| compound | case | method | remark | work function with the adsorbate [eV] |
|---|---|---|---|---|
| CoSi2(111) without adsorbates, its outer trilayer consisting of one Co plane between two Si planes | intact adsorbed MoCl5, surface coverage 0.91 nm⁻² | r2SCAN on r2SCAN+rVV10 geometries | at best metastable, as a reacted form is lower | 5.67 |
| clean TiN(100) slab | adsorbed product of the step GaMe3 → GaMe2* + Me*, surface coverage 0.86 nm⁻² | r2SCAN on r2SCAN+rVV10 geometries | the program warned about the relaxation's electronic state; the product may have lower forms | 3.49 |
| bare Cu(100) | adsorbed product of the step Ti(NMe2)4 → Ti(NMe2)3* + NMe2*, coverage 0.99 per nm² | r2SCAN on r2SCAN+rVV10 geometries | the product may have lower forms | 3.13 |
| Ir(111) (clean surface) | intact adsorbed Al(NMe2)3, surface coverage 0.98 nm⁻² | r2SCAN on r2SCAN+rVV10 geometries | - | 4.24 |
| bare W(110) | intact adsorbed SiH4, coverage 0.88 per nm² | r2SCAN on r2SCAN+rVV10 geometries | partly dissociated, with a bond stretched by over 18%; at best metastable, as a reacted form is lower | 4.68 |
| Mo(110) (clean surface) | intact adsorbed Mo(C6H6)2, surface coverage 0.89 nm⁻² | r2SCAN on r2SCAN+rVV10 geometries | partly dissociated, with a bond stretched by over 18% | 3.45 |
| Ta(110) (clean surface) | reacted SiMe3Cl (split into C3H9Si (on Ta) and Cl (on Ta)), surface coverage 0.81 nm⁻² | r2SCAN on r2SCAN+rVV10 geometries | other products may be lower | 4.03 |